Calculated properties

Q: What does HSE06 give for a (10-10)-oriented ordered PbS0.5Se0.25Te0.25 surface (space group R-3m, #166) (5.0 Å film)?
A: The theoretical minimum direct band gap is 1.455 eV.

Task: estimate the r2SCAN result for a (100)-oriented PtPd6Ag2 surface (space group C2/m, #12) (8.3 Å film).
Answer: surface energy 1.6 J m⁻²

Task: estimate the PBEsol result for scandium at the cadmium position in chalcopyrite CdSnP2 (space group I-42d, #122) (1 in 8).
Answer: substitution energy E_sub -0.9 eV

Task: estimate the HSE06 result for a (11-20)-oriented YSeF surface (space group P63/mmc, #194) (7.9 Å film).
Answer: theoretical VBM–CBM gap 3.1 eV

Q: What does BEEF-vdW give for silicon at the antimony position in Hf5CuSb3 (space group P63/mcm, #193) (1 in 12)?
A: The density of electronic states g(E) within roughly 0.4 eV on either side of the Fermi level is 0.583 states/eV per atom.

Q: What does MS-PBEl give for the (100) surface of AuAg2Sn (space group I-4m2) (8.6 Å film)?
A: The work function Φ is 4.3 eV.

Task: estimate the M06-HF result for Ag3TeSe2SF (space group Cm, #8).
Answer: photon energy at which the absorption coefficient reaches 10 μm⁻¹ 7.311 eV, 589 nm reflectivity 10.53 %, refractive index at 589 nm 1.961, extinction coefficient at 589 nm 0.000, refractive index at 193 nm 2.391 and extinction coefficient at 193 nm 0.000

Q: What does r2SCAN give for a two-dimensional crystal of Hf2TiSnS8 (space group C2/m, #12) (1 layer)?
A: The electron band mass is 0.43 m₀.

Task: estimate the PET-OMat-S (machine-learned potential) result for ZrIr2Ni (space group P4/mmm, #123).
Answer: elastic tensor component C44 145.1 GPa and Poisson's ratio (Voigt–Reuss–Hill average) 0.282

Q: What does r2SCAN give for the (101) surface of Sc2Sb (space group P4/nmm) (14.7 Å film)?
A: The mean nearest-neighbour distance is 2.911 Å, the film thickness t from the outermost nuclear positions is 13.11 Å and the smallest interatomic separation is 2.774 Å.

Q: What does PBEsol give for a (11-20)-oriented SrPdP surface (space group P-6m2, #187) (6.1 Å film)?
A: The density of electronic states g(E) within roughly 0.2 eV on either side of the Fermi level is 1.023 states/eV per atom.

Task: estimate the PBEsol result for a (110)-oriented MgAu2Sn surface (space group Fm-3m, #225) (7.1 Å film).
Answer: surface energy 0.6 J m⁻²

Task: estimate the r2SCAN result for ordered Sn0.5Si0.5N (space group Ima2, #46) (remark: doubtful).
Answer: hole effective mass (harmonic mean over directions) 0.483 m₀

Task: estimate the PBEsol result for HfSnS4 (space group C2/m, #12).
Answer: theoretical HOMO-LUMO gap 0.147 eV

Q: What does HSE06 give for a (10-10)-oriented ScPd4Ga2Al surface (space group R-3m, #166) (6.3 Å film)?
A: The theoretical VBM–CBM gap is 0.0 eV.

Q: What does mBEEF give for Fe8Pt2NiPd (space group C2/m, #12)?
A: The density of electronic states g(E) within roughly 0.4 eV on either side of the Fermi level is 0.732 states/eV per atom, the spin polarization around the Fermi energy is -58.98 % and the largest atomic spin magnetic moment is 2.941 μB.

Task: estimate the PBEsol result for VPt8 (space group I4/mmm, #139).
Answer: density of electronic states g(E) within roughly 0.2 eV on either side of the Fermi level 1.006 states/eV per atom, VRH shear modulus G 100.3 GPa, E_Hill 269.6 GPa, elastic tensor component C11 416.6 GPa, elastic tensor component C12 199.0 GPa and elastic tensor component C13 241.0 GPa

Task: estimate the PBEsol result for Ba2CuO4 (space group I4/mmm, #139).
Answer: density of electronic states g(E) within roughly 0.4 eV on either side of the Fermi level 0.643 states/eV per atom

Task: estimate the HSE03 result for the (11-20) surface of NbV2C2 (space group R-3m) (10.5 Å film).
Answer: theoretical VBM–CBM gap 0.0 eV

Q: What does PBEsol give for Br substituting for S in Ba4SSe3 (space group Pmmm) (1 in 4) (remark: doubtful)?
A: The total magnetization of the cell is 0.133 μB and the largest atomic spin magnetic moment is 0.003 μB.

Task: estimate the PBEsol result for CuAg3Bi2O6 (space group Pc, #7).
Answer: formation enthalpy -0.6 eV per atom

Q: What does PET-OMat-S (machine-learned potential) give for Rh5Ge2Si (space group Pbam)?
A: The mean atomic volume is 14 Å³/atom.

Q: What does HSE06 give for the (100) surface of In4GaP5 (space group I-4) (9.1 Å film)?
A: The ionization energy is 4.8 eV.

Task: estimate the r2SCAN+SOC result for a (001)-oriented HfTi4N4 surface (space group I4/m, #87) (4.2 Å film) (remark: doubtful).
Answer: density of electronic states g(E) within roughly 0.2 eV on either side of the Fermi level 0.458 states/eV per atom

Q: What does PET-OMat-S (machine-learned potential) give for nickel at the platinum position in L12 MnPt3 (1 in 24)?
A: The substitution energy E_sub is 0.3 eV.

Task: estimate the LDA result for hafnium at the uranium position in UIr2Si2 (space group I4/mmm, #139) (1 in 6).
Answer: density of electronic states g(E) within roughly 0.4 eV on either side of the Fermi level 1.310 states/eV per atom, spin polarization around the Fermi energy 13.16 %, total magnetization of the cell 2.392 μB and largest atomic spin magnetic moment 1.642 μB

Task: estimate the optPBE-vdW result for Sr4Ir3PtSi4 (space group I-42m, #121).
Answer: density of electronic states g(E) within roughly 0.4 eV on either side of the Fermi level 0.445 states/eV per atom

Task: estimate the r2SCAN result for the (11-20) surface of SrBeAsH (space group P3m1) (5.9 Å film).
Answer: theoretical minimum direct band gap 1.800 eV

Task: estimate the SevenNet-l3i5 (machine-learned potential) result for Np4SO3 (space group Pm-3m, #221).
Answer: transverse elastic wave velocity in the polycrystal 1.586 km s⁻¹ and Debye temperature ΘD from the average sound velocity 204.1 K

Task: estimate the PBEsol result for the (001) surface of VSiO3 (space group C2/c) (9.9 Å film) (remark: not the ground state).
Answer: net spin moment 0.5 μB/atom

Q: What does r2SCAN+D3(BJ) give for a two-dimensional crystal of InSbTe3 (space group Pnma, #62) (1 layer)?
A: The hole effective mass (harmonic mean over directions) is 0.353 m₀.

Q: What does r2SCAN+rVV10 give for chromium at the tantalum position in wolframite-type GaTaO4 (1 in 8)?
A: The total magnetization of the cell is 1 μB and the largest atomic spin magnetic moment is 0.883 μB.